Simulation summary

[DFT-r2SCAN] (110)-oriented stannite Cu2CdGeSe4 surface (I-42m), top layer Se, then 2 Cu, from the bulk band edges: electron affinity (EA) = 5.41 eV